Computed values

Task: estimate the HSE06-D3(BJ)//r²SCAN+rVV10 result for the etch reaction GaF3(s) + 2 N2H4(g) → GaF3(N2H4)2(g) of GaF3 in its bulk form (R-3c) (remark: only r2SCAN+rVV10 has a lab check's verdict).
Answer: overall reaction energy, normalised to the number of atoms removed -0.11 eV

Q: What does rev-vdW-DF2//r²SCAN+rVV10 give for the reaction Ag* + Cl* + DME(g) → Ag vacancy + AgCl(DME)(g) (DME = 1,2-dimethoxyethane) at a top Ag atom (originally bonded to 4 Cl) on AgCl(100) (1.81 nm² cell) (remark: not checked against measurements; the whole slab distorted, so it may not be the real surface)?
A: The overall reaction energy, normalised to the number of atoms removed is 1.35 eV.

Q: What does ωB97M-V//r²SCAN+rVV10 give for the reaction Ni* + 2 Cl* + THF(g) → NiCl2(THF)(g) at the added Ni atom (originally bonded to 4 Cl) on (10-14) NiCl2 with one additional NiCl2 unit (1.44 nm² supercell) (remark: not checked against measurements)?
A: The overall reaction energy, normalised to the number of atoms removed is 0.38 eV.

Q: What does r²SCAN+rVV10 give for the reaction Al* + 3 F* + 2 NH3(g) → Al vacancy + AlF3(NH3)2(g) at a top Al atom (originally bonded to 6 F) on (01-12) surface of α-AlF3 at its hexacoordinate site (1.92 nm² supercell) (remark: not checked against measurements)?
A: The overall reaction energy, normalised to the number of atoms removed is 2.92 eV.

Q: What does RPBE//r²SCAN+rVV10 give for the reaction Zr* + 4 F* + H2O(g) → ZrF3(OH)(g) + HF(g) at the added Zr atom (originally bonded to 6 F) on β-ZrF4(100) with one added ZrF4 unit (1.54 nm² cell) (remark: r2SCAN+rVV10 missed its lab check on which materials etch)?
A: The overall reaction energy, normalised to the number of atoms removed is 0.36 eV.

Q: What does ωB97M-V//r²SCAN+rVV10 give for the reaction Mg* + 2 HCl(g) + PEt3(g) → Mg vacancy holding 2 H + MgCl2(PEt3)(g) at a top Mg atom (originally bonded to 5 O) on clean MgO(100) (1.41 nm² supercell) (remark: not checked against measurements)?
A: The overall reaction energy, normalised to the number of atoms removed is -0.13 eV.

Q: What does r²SCAN+rVV10 give for the reaction La* + 3 Cl* + 2 CF3COOH(g) → La vacancy + LaCl(CF3COO)2(g) + 2 HCl(g) at a top La atom (originally bonded to 8 Cl) on LaCl3 surface with (10-10) orientation (1.96 nm² supercell) (remark: this method missed its lab check on which materials etch)?
A: The overall reaction energy, normalised to the number of atoms removed is 4.50 eV.

Task: estimate the r²SCAN+rVV10 result for the reaction Zr* + 4 F* + 4 HCl(g) → Zr vacancy + ZrCl4(g) + 4 HF(g) at a top Zr atom (originally bonded to 6 F; already out on the surface, 6.4 Å from its lattice site) on fluorinated monoclinic ZrO2(-111), with 18.0 F per nm² (in a rebuilt form of the surface, 1.33 nm² cell) (remark: this method missed its lab check on which materials etch; the surface has many rebuilt forms, and lower ones may exist; the surface is metastable, as it has a lower form).
Answer: overall reaction energy, normalised to the number of atoms removed 3.32 eV

Task: estimate the ωB97M-V//r²SCAN+rVV10 result for the reaction Sn* + 4 F* + 3 HCOOH(g) → Sn vacancy + SnF(HCOO)3(g) + 3 HF(g) at a top Sn atom (originally bonded to 6 F) on SnF4 surface with (001) orientation (1.65 nm² supercell) (remark: r2SCAN+rVV10 missed its lab check on which materials etch).
Answer: overall reaction energy, normalised to the number of atoms removed 3.80 eV

Task: estimate the ωB97M-V//r²SCAN+rVV10 result for the etch reaction CuCl(s) + 2 pyridine(g) → CuCl(py)2(g) (py = pyridine) of CuCl in its bulk form (F-43m) (remark: only r2SCAN+rVV10 has a lab check's verdict).
Answer: overall reaction energy, normalised to the number of atoms removed 0.20 eV

Q: What does rev-vdW-DF2//r²SCAN+rVV10 give for the reaction Sn* + 4 F* + 3 H(Me2amd)(g) → Sn vacancy + SnF(Me2amd)3(g) + 3 HF(g) (Me2amd = N,N'-dimethylacetamidinate) at a top Sn atom (originally bonded to 5 O and 1 F) on fluorinated rutile SnO2(110) (9.3 F/nm²) (1.29 nm² supercell) (remark: r2SCAN+rVV10 missed its lab check on which materials etch; sensitive to the slab's thickness)?
A: The overall reaction energy, normalised to the number of atoms removed is 4.66 eV.

Q: What does rev-vdW-DF2//r²SCAN+rVV10 give for the reaction In* + 3 F* + Hacnac(g) → In vacancy + InF2(acnac)(g) + HF(g) (acnac = 4-iminopent-2-en-2-olate) at a top In atom (originally bonded to 6 F) on InF3 surface with (01-12) orientation (1.17 nm² supercell) (remark: r2SCAN+rVV10 missed its lab check on which materials etch)?
A: The overall reaction energy, normalised to the number of atoms removed is 3.48 eV.

Task: estimate the HSE06-D3(BJ)//r²SCAN+rVV10 result for the etch reaction HfF4(s) + 4 CF3COOH(g) → Hf(CF3COO)4(g) + 4 HF(g) of HfF4 in its bulk form (C2/c) (remark: only r2SCAN+rVV10 has a lab check's verdict).
Answer: overall reaction energy, normalised to the number of atoms removed 3.13 eV

Task: estimate the ωB97M-V//r²SCAN+rVV10 result for the reaction Ca* + 2 F* + 2 Si(CH3)3(OCH3)(g) → Ca vacancy + Ca(OCH3)2(g) + 2 SiF(CH3)3(g) at a top Ca atom (originally bonded to 7 F) on CaF2 surface with (111) orientation (1.52 nm² supercell) (remark: r2SCAN+rVV10 missed its lab check on which materials etch).
Answer: overall reaction energy, normalised to the number of atoms removed 6.94 eV

Q: What does ωB97M-V//r²SCAN+rVV10 give for the reaction Sr* + 2 F* + 2 Ga(NMe2)3(g) → Sr vacancy + Sr(NMe2)2(g) + 2 GaF(NMe2)2(g) at a top Sr atom (originally bonded to 7 F) on SrF2 surface with (111) orientation (1.29 nm² supercell) (remark: r2SCAN+rVV10 missed its lab check on which materials etch)?
A: The overall reaction energy, normalised to the number of atoms removed is 8.91 eV.

Q: What does ωB97M-V//r²SCAN+rVV10 give for the reaction Y* + 3 F* + 3 SiI4(g) → Y vacancy + YI3(g) + 3 SiFI3(g) at a top Y atom (originally bonded to 3 O and 3 F) on surface-fluorinated bixbyite Y2O3(111) (F coverage: 3.1 atoms/nm²) (1.94 nm² supercell) (remark: r2SCAN+rVV10 missed its lab check on which materials etch)?
A: The overall reaction energy, normalised to the number of atoms removed is 7.59 eV.

Q: What does r²SCAN+rVV10 give for the reaction Hf* + 4 F* + 4 Zn(C2H5)2(g) → Hf vacancy + Hf(C2H5)4(g) + 4 ZnF(C2H5)(g) at a top Hf atom (originally bonded to 6 F) on amorphous HfOF2 (1.39 nm² cell) (remark: this method missed its lab check on which materials etch; one site of one small amorphous model)?
A: The overall reaction energy, normalised to the number of atoms removed is 7.83 eV.

Task: estimate the ωB97M-V//r²SCAN+rVV10 result for the etch reaction LaF3(s) + NH3(g) → LaF2(NH2)(g) + HF(g) of LaF3 in its bulk form (P-3c1) (remark: only r2SCAN+rVV10 has a lab check's verdict).
Answer: overall reaction energy, normalised to the number of atoms removed 6.26 eV

Q: What does rev-vdW-DF2//r²SCAN+rVV10 give for the reaction Al* + 3 F* + PEt3(g) → Al vacancy + AlF3(PEt3)(g) at a top Al atom (originally bonded to 3 F and 3 O) on fluorinated alpha-Al2O3(0001), 10.2 F/nm² (with surface reconstruction, 1.37 nm² surface cell) (remark: not checked against measurements; the surface has many rebuilt forms, and lower ones may exist)?
A: The overall reaction energy, normalised to the number of atoms removed is 2.47 eV.

Task: estimate the RPBE//r²SCAN+rVV10 result for the reaction Pb* + 2 F* + HI(g) → Pb vacancy + PbFI(g) + HF(g) at a top Pb atom (originally bonded to 7 F) on β-PbF2(111) slab (1.35 nm² supercell) (remark: r2SCAN+rVV10 missed its lab check on which materials etch; may include a rearrangement of the surface; the vacancy's form may be peculiar to r2SCAN+rVV10).
Answer: overall reaction energy, normalised to the number of atoms removed 2.32 eV

Q: What does ωB97M-V//r²SCAN+rVV10 give for the etch reaction ZnF2(s) + 2 NMe3(g) → ZnF2(NMe3)2(g) of ZnF2 in its bulk form (P42/mnm) (remark: only r2SCAN+rVV10 has a lab check's verdict)?
A: The overall reaction energy, normalised to the number of atoms removed is 0.60 eV.

Task: estimate the RPBE//r²SCAN+rVV10 result for the reaction Cd* + 2 F* + Si(CH3)3(OCH3)(g) → Cd vacancy + CdF(OCH3)(g) + SiF(CH3)3(g) at a top Cd atom (originally bonded to 7 F) on CdF2(111) (1.50 nm² cell) (remark: r2SCAN+rVV10 missed its lab check on which materials etch).
Answer: overall reaction energy, normalised to the number of atoms removed 2.22 eV

Q: What does RPBE//r²SCAN+rVV10 give for the etch reaction LiF(s) + 2 PEt3(g) → LiF(PEt3)2(g) of LiF in its bulk form (Fm-3m) (remark: only r2SCAN+rVV10 has a lab check's verdict)?
A: The overall reaction energy, normalised to the number of atoms removed is 1.39 eV.

Task: estimate the rev-vdW-DF2//r²SCAN+rVV10 result for the etch reaction Ni(s) + CH3COOH(g) → Ni(CH3COO)(g) + 0.5 H2(g) of solid nickel (Fm-3m) (remark: only r2SCAN+rVV10 has a lab check's verdict).
Answer: overall reaction energy, normalised to the number of atoms removed 3.35 eV

Q: What does r²SCAN+rVV10 give for the reaction Sc* + 3 F* + 3 HNMe2(g) → Sc vacancy + Sc(NMe2)3(g) + 3 HF(g) at a top Sc atom (originally bonded to 6 F) on ScF3(100) at its sixfold site (1.62 nm² cell) (remark: this method missed its lab check on which materials etch; includes a rearrangement of the surface; the vacancy's form may be peculiar to r2SCAN+rVV10)?
A: The overall reaction energy, normalised to the number of atoms removed is 8.67 eV.

Q: What does rev-vdW-DF2//r²SCAN+rVV10 give for the etch reaction FeCl2(s) + Hhfac(g) → FeCl(hfac)(g) + HCl(g) of FeCl2 in its bulk form (C2/m) (remark: only r2SCAN+rVV10 has a lab check's verdict)?
A: The overall reaction energy, normalised to the number of atoms removed is 1.50 eV.

Task: estimate the RPBE//r²SCAN+rVV10 result for the reaction Pd* + 2 Cl* + NMe3(g) → Pd vacancy + PdCl2(NMe3)(g) at a top Pd atom (originally bonded to 4 Cl) on (110)-oriented α-PdCl2 (1.55 nm² supercell) (remark: not checked against measurements).
Answer: overall reaction energy, normalised to the number of atoms removed 1.20 eV

Q: What does rev-vdW-DF2//r²SCAN+rVV10 give for the etch reaction MgCl2(s) + 2 CH3COOH(g) → Mg(CH3COO)2(g) + 2 HCl(g) of MgCl2 in its bulk form (R-3m) (remark: only r2SCAN+rVV10 has a lab check's verdict)?
A: The overall reaction energy, normalised to the number of atoms removed is 1.93 eV.

Task: estimate the HSE06-D3(BJ)//r²SCAN+rVV10 result for the etch reaction MgF2(s) + 2 Htfac(g) → Mg(tfac)2(g) + 2 HF(g) (tfac = trifluoroacetylacetonate) of MgF2 in its bulk form (P42/mnm) (remark: only r2SCAN+rVV10 has a lab check's verdict).
Answer: overall reaction energy, normalised to the number of atoms removed 2.50 eV